Simulation summary

compound; symmetry; functional; electron effective mass [electron masses]
tetragonal AgMg2GaTe4; I-42m, #121; r²SCAN+rVV10, without spin-orbit coupling, over all directions; 0.24